DFT results

Task: estimate the LAK + Landauer transport result for the asymmetric 90.0° tilt grain boundary about [110], (-1 1 0)/(0 0 -1) in fcc Cu (remark: the same calculation in r2SCAN missed its lab check).
Answer: resistance–area product (RA) 0.172 fΩ m², mean electron reflection probability for incidence from the (-1 1 0) grain 18.3 %, mean electron reflection probability for incidence from the (0 0 -1) grain 14.3 % and Landauer G/A 0.9501 ×10¹⁵ S/m²

Q: What does LAK + Landauer transport give for the (50-51)[1-210] symmetric tilt grain boundary in hcp Ru (remark: the same calculation in r2SCAN missed its lab check)?
A: The resistance–area product (RA) is 0.508 fΩ m², the R̄ is 42.2 % and the Landauer G/A is 0.8300 ×10¹⁵ S/m².

Q: What does r2SCAN + Landauer transport give for the Σ5 (310)[001] symmetric tilt grain boundary in rock-salt TiC (remark: this method missed its lab check on pure metals' clean boundaries; may not be converged)?
A: The resistance–area product (RA) is 25.5 fΩ m², the R̄ is 88.9 % and the Landauer G/A is 0.03492 ×10¹⁵ S/m².

Q: What does LAK + Landauer transport give for the Σ3 (552)//(112) asymmetric tilt boundary about [1-10] in body-centered cubic tungsten (remark: the same calculation in r2SCAN missed its lab check)?
A: The resistance–area product (RA) is 1.80 fΩ m², the mean electron reflection probability for incidence from the (552) grain is 56.3 %, the mean electron reflection probability for incidence from the (112) grain is 57.0 % and the Landauer G/A is 0.3141 ×10¹⁵ S/m².

Task: estimate the PBEsol + Landauer transport result for the (111)-oriented rocksalt-TaN/fcc-Al heterointerface with N termination on the TaN side (stack given from the bottom upwards, 13:16 matched surface cells, coherency strain up to 0.4%, azimuthal misorientation 14° between successive crystals' close-packed rows) (remark: the same calculation in r2SCAN missed its lab check on sharp joins of pure metals; an idealized interface).
Answer: resistance–area product (RA) 2.99 fΩ m², average interface reflection coefficient for electrons coming from the TaN below 83.5 %, average probability that an electron coming from the upper Al is reflected 81.4 % and Landauer G/A 0.2757 ×10¹⁵ S/m²

Q: What does LAK + Landauer transport give for a junction of two fcc Ir(111) electrodes with 3.5 B atoms per nm² between them (sequence from the lowest layer up, close-packed rows parallel, top and bottom leads aligned) (remark: the same calculation in r2SCAN missed its lab check on sharp joins of pure metals; an idealized interface)?
A: The resistance–area product (RA) is 0.148 fΩ m², the R̄ is 21.6 % and the Landauer G/A is 1.458 ×10¹⁵ S/m².

Task: estimate the PBEsol + Landauer transport result for the ~[0.65 -0.65 0.5] fault (initially a 1/2[1 -1 1](1 1 0) APB) in OsAl (CsCl structure) (remark: the same calculation in r2SCAN missed its lab check on pure metals' clean boundaries; it slid to another displacement vector as it relaxed).
Answer: resistance–area product (RA) 1.37 fΩ m², R̄ 65.3 % and Landauer G/A 0.4762 ×10¹⁵ S/m²

Q: What does r2SCAN + Landauer transport give for the fcc Rh(111) / 1 atomic plane of hcp Ru(0001) / fcc Rh(111) junction (listed from the bottom up, strained by up to 0.4%, close-packed rows parallel, the two leads twinned) (remark: this method missed its lab check on sharp joins of pure metals; an idealized interface; it has moments that may be an artifact)?
A: The resistance–area product (RA) is 0.247 fΩ m², the R̄ is 35.3 % and the Landauer G/A is 1.430 ×10¹⁵ S/m².

Q: What does PBEsol + Landauer transport give for the Σ57 (871)[-111] symmetric tilt grain boundary in fcc Al (remark: the same calculation in r2SCAN missed its lab check; may depend on the cell's size)?
A: The resistance–area product (RA) is 0.219 fΩ m², the R̄ is 24.1 % and the Landauer G/A is 1.102 ×10¹⁵ S/m².

Task: estimate the PBEsol + Landauer transport result for the bcc Mo(110) / 15.5 O atoms per nm² / fcc Cu(111) junction (listed from the bottom up, matched at 11:14 surface cells, strained by up to 1.7%, each crystal's close-packed rows turned from the last one's by 4°) (remark: the same calculation in r2SCAN missed its lab check on sharp joins of pure metals; an idealized interface).
Answer: resistance–area product (RA) 6.15 fΩ m², average reflection probability R for electrons incident from the lower Mo side 88.1 %, average probability that an electron coming from the upper Cu is reflected 87.2 % and Landauer G/A 0.1425 ×10¹⁵ S/m²

Task: estimate the r2SCAN + Landauer transport result for the junction of face-centered cubic copper (111) with ZrAl(001) in the CrB structure (stack given from the bottom upwards, 20:6 matched surface cells, coherency strain up to 1.1%, azimuthal misorientation 2° between successive crystals' close-packed rows) (remark: this method missed its lab check on sharp joins of pure metals; an idealized interface).
Answer: resistance–area product (RA) 2.26 fΩ m², average reflection probability R for electrons incident from the lower Cu side 77.1 %, mean interface reflection probability for electrons from the upper ZrAl 38.4 % and Landauer G/A 0.2551 ×10¹⁵ S/m²

Q: What does LAK + Landauer transport give for the a fault with a vector of about [0.58 -0.66 0.5], which began as the Rh-rich antiphase boundary on (2 1 0) with displacement vector 1/2[1 -1 1] in CsCl-type RhAl (remark: the same calculation in r2SCAN missed its lab check on pure metals' clean boundaries; it slid to another displacement vector as it relaxed)?
A: The resistance–area product (RA) is 1.46 fΩ m², the R̄ is 38.1 % and the Landauer G/A is 0.2612 ×10¹⁵ S/m².

Task: estimate the r2SCAN + Landauer transport result for the (32-52) TB in hcp-Zr (remark: this method missed its lab check; may include another fault beside the boundary; a lower structure may exist; may depend on the cell's size).
Answer: resistance–area product (RA) 2.24 fΩ m², R̄ 52.4 % and Landauer G/A 0.2338 ×10¹⁵ S/m²

Q: What does PBEsol + Landauer transport give for the asymmetric 12.7° tilt grain boundary about [110], (-6 6 7)/(-7 7 5) in bcc Mo (remark: the same calculation in r2SCAN missed its lab check)?
A: The resistance–area product (RA) is 0.487 fΩ m², the R̄ is 37.9 % and the Landauer G/A is 0.7792 ×10¹⁵ S/m².

Q: What does LAK + Landauer transport give for the hcp Ru(0001) / 7 atomic planes of Ta-terminated WC-type TaN(0001) / hcp Ru(0001) junction (stack listed bottom to top, 16:13:16 surface unit cells, maximum strain 1.4%, twist between close-packed rows of successive crystals 14° then 14°) (remark: the same calculation in r2SCAN missed its lab check on sharp joins of pure metals; an idealized interface)?
A: The resistance–area product (RA) is 39.7 fΩ m², the R̄ is 98.5 % and the Landauer G/A is 0.02482 ×10¹⁵ S/m².

Q: What does PBEsol + Landauer transport give for the Cu(111)–Ir(111) junction of two fcc metals (stack given from the bottom upwards, 13:12 matched surface cells, coherency strain up to 1.7%, azimuthal misorientation 16° between successive crystals' close-packed rows) (remark: the same calculation in r2SCAN missed its lab check; an idealized interface)?
A: The resistance–area product (RA) is 0.488 fΩ m², the average reflection probability R for electrons incident from the lower Cu side is 24.3 %, the average probability that an electron coming from the upper Ir is reflected is 57.7 % and the Landauer G/A is 0.8400 ×10¹⁵ S/m².

Q: What does PBEsol + Landauer transport give for the fcc Ir(111) / 11 atomic planes of Ta-terminated rock-salt TaN(111) / fcc Ir(111) junction (listed from the bottom up, matched at 4:3:4 surface cells, strained by up to 0.7%, each crystal's close-packed rows turned from the last one's by 30° then 30°, the two leads twinned) (remark: the same calculation in r2SCAN missed its lab check on sharp joins of pure metals; an idealized interface)?
A: The resistance–area product (RA) is 1.65 fΩ m², the R̄ is 75.8 % and the Landauer G/A is 0.4606 ×10¹⁵ S/m².

Q: What does LAK + Landauer transport give for the Al-terminated θ-CuAl2(110) / 4 atomic planes of bcc Ta(110) / Al-terminated θ-CuAl2(110) junction (stack listed bottom to top, 4:10:4 surface unit cells, maximum strain 1.8%, twist between close-packed rows of successive crystals 3° then 3°) (remark: the same calculation in r2SCAN missed its lab check on sharp joins of pure metals; an idealized interface; a layer is distorted or partly rebuilt; may not be converged; a lower structure may exist)?
A: The resistance–area product (RA) is 2.23 fΩ m², the R̄ is 66.2 % and the Landauer G/A is 0.2975 ×10¹⁵ S/m².

Q: What does LAK + Landauer transport give for the asymmetric 44.4° grain boundary (1 -11 5)/(-1 -1 1) (Σ21) in L12 Al3Sc (remark: the same calculation in r2SCAN missed its lab check on pure metals' clean boundaries)?
A: The resistance–area product (RA) is 1.94 fΩ m², the mean electron reflection probability for incidence from the (1 -11 5) grain is 53.2 %, the mean electron reflection probability for incidence from the (-1 -1 1) grain is 50.7 % and the Landauer G/A is 0.2672 ×10¹⁵ S/m².

Q: What does PBEsol+SOC + Landauer transport give for the bcc W(110) / 1 atomic plane of bcc Ta(110) / bcc W(110) junction (bottom → top, ε_max = 2.7%, close-packed rows ∥) (remark: the same calculation in r2SCAN missed its lab check on sharp joins of pure metals; an idealized interface)?
A: The resistance–area product (RA) is 0.893 fΩ m², the R̄ is 39.4 % and the Landauer G/A is 0.4412 ×10¹⁵ S/m².

Task: estimate the r2SCAN + Landauer transport result for the asymmetric 48.9° grain boundary (1 -4 0)/(-10 -2 7) (Σ51) in bcc Nb (remark: this method missed its lab check; may depend on the cell's size; a form of nearly equal energy has another resistance).
Answer: resistance–area product (RA) 0.740 fΩ m², mean electron reflection probability for incidence from the (1 -4 0) grain 59.1 %, mean electron reflection probability for incidence from the (-10 -2 7) grain 57.9 % and Landauer G/A 0.7908 ×10¹⁵ S/m²

Task: estimate the r2SCAN + Landauer transport result for the Σ35 (513)[11-2] symmetric tilt grain boundary in fcc Au (remark: this method missed its lab check).
Answer: resistance–area product (RA) 0.193 fΩ m², R̄ 14.6 % and Landauer G/A 0.7591 ×10¹⁵ S/m²

Q: What does r2SCAN + Landauer transport give for the bcc W(110)/melt-quenched W2B/bcc W(110) junction with a W2B thickness of about 10 Å (energetically most favorable of 3 small supercell samples, bottom-to-top layer order, in-plane alignment with close-packed rows parallel) (remark: this method missed its lab check on sharp joins of pure metals; a learned potential made the glass; the film has reacted with the leads)?
A: The resistance–area product (RA) is 3.05 fΩ m², the R̄ is 71.0 % and the Landauer G/A is 0.2325 ×10¹⁵ S/m².

Task: estimate the LAK + Landauer transport result for the bcc Mo(110)/CsCl-type RuAl(110) interface (layers bottom-up, 4:2 surface cells, max. strain 2.8%, close-packed directions parallel) (remark: the same calculation in r2SCAN missed its lab check on sharp joins of pure metals; an idealized interface).
Answer: resistance–area product (RA) 2.98 fΩ m², average reflection probability R for electrons incident from the lower Mo side 77.9 %, mean interface reflection probability for electrons from the upper RuAl 79.6 % and Landauer G/A 0.2640 ×10¹⁵ S/m²